Compound	Space group	Case	Method	Remark	Result
K3Hf2ZrTe6	Cm	-	HSE06	-	DOS within ~0.4 eV of EF 0.421 states/eV per atom; KZrTe2–KHfTe2 mixing energy (R3m endmembers as reference) -2.162 meV/atom
Pt4SiGe	Imma, orthorhombic	-	HSE06	-	DOS within ~0.4 eV of EF 0.199 states/eV per atom
Ir5Co	P4/mmm	-	PBEsol	-	DOS within ~0.4 eV of EF 1.048 states/eV per atom; spin polarization P close to the Fermi level -5.57 %; Γ-point frequency of the computational cell's topmost phonon branch 256.0 cm^-1; highest spin moment of any atom 1.230 μB
SrCaPtAu	C2, monoclinic	-	HSE06	-	DOS within ~0.4 eV of EF 0.317 states/eV per atom
ZrRu6Si4	P-6m2, hexagonal	-	BEEF-vdW	-	DOS within ~0.4 eV of EF 0.901 states/eV per atom
Al6N4PAs	P3m1, trigonal	-	HSE06	-	DOS within ~0.4 eV of EF 0.048 states/eV per atom
Mo5S2Se6Te2	P3m1, trigonal	at the lattice parameters of Hf5S2Se6Te2	LDA	-	DOS within ~0.4 eV of EF 1.157 states/eV per atom; spin polarization P close to the Fermi level 2.00 %; highest spin moment of any atom 0.969 μB
cobalt(II) telluride	P6_3/mmc, hexagonal	-	rev-vdW-DF2	-	DOS within ~0.4 eV of EF 0.884 states/eV per atom
W3Ta4Mo5	Imm2	-	HISS	-	DOS within ~0.4 eV of EF 0.421 states/eV per atom
Sc6CuAuIn4	I4/mmm, tetragonal	biaxially strained by +3% in the (001) plane	HSE06	-	DOS within ~0.4 eV of EF 0.468 states/eV per atom; strain-induced change in total energy 10.44 meV/atom; average in-plane stress (tensile positive) 2.471 GPa
CrRu2Pb	R-3m, rhombohedral	-	LDA	-	DOS within ~0.4 eV of EF 0.689 states/eV per atom; highest spin moment of any atom 2.250 μB
La4Ga2SiGe5	C2, monoclinic	-	PBEsol	-	DOS within ~0.4 eV of EF 0.444 states/eV per atom; Γ-point frequency of the computational cell's topmost phonon branch 334.4 cm^-1
Ti3VW2Rh3Ga3	Imm2, orthorhombic	-	HSE06	not the ground state	DOS within ~0.4 eV of EF 0.334 states/eV per atom; spin polarization P close to the Fermi level -73.88 %; highest spin moment of any atom 2.727 μB; TiVRhGa–TiWRhGa mixing energy (F-43m endmembers as reference) -43.09 meV/atom
YCu4Zn2	I4/mmm, tetragonal	-	r²SCAN+rVV10	-	DOS within ~0.4 eV of EF 0.402 states/eV per atom
ZrScRh10	C2/m, monoclinic	-	HISS	-	DOS within ~0.4 eV of EF 0.654 states/eV per atom
W8NbMo	P-1, triclinic	-	r²SCAN+SOC	-	DOS within ~0.4 eV of EF 0.398 states/eV per atom; W4Mo–W4Nb mixing energy (I4/m endmembers as reference) -2.665 meV/atom
Sr2Pt3Zn	R-3m, rhombohedral	-	TM	-	DOS within ~0.4 eV of EF 0.352 states/eV per atom
InGa2N2Sb	P1, triclinic	-	optB86b-vdW	-	DOS within ~0.4 eV of EF 0.191 states/eV per atom
Ti6Ni4InGa	I4/mmm, tetragonal	-	PBEsol	-	DOS within ~0.4 eV of EF 1.096 states/eV per atom; Hill shear modulus 49.12 GPa; E_Hill 132.4 GPa; Γ-point frequency of the computational cell's topmost phonon branch 313.2 cm^-1; Ti3Ni2Ga–Ti3Ni2In mixing energy (P4/mmm endmembers as reference) 10.29 meV/atom; Voigt-Reuss-Hill Poisson ratio ν_VRH 0.348
Y2Rh3Ge	R-3m	-	WC	-	DOS within ~0.4 eV of EF 0.531 states/eV per atom
Zr4VWN6	C2/m, monoclinic	-	HSE06	not the ground state	DOS within ~0.4 eV of EF 0.119 states/eV per atom; spin polarization P close to the Fermi level 2.88 %; highest spin moment of any atom 2.158 μB
A15 V3Pd	-	-	SCAN	-	DOS within ~0.4 eV of EF 1.208 states/eV per atom
YRh	P2_1/m, monoclinic	-	PBEsol	-	DOS within ~0.4 eV of EF 0.464 states/eV per atom; Γ-point frequency of the computational cell's topmost phonon branch 182.3 cm^-1
WV2Cr	P4mm, tetragonal	-	PBEsol	-	DOS within ~0.4 eV of EF 0.924 states/eV per atom; Γ-point frequency of the computational cell's topmost phonon branch 332.6 cm^-1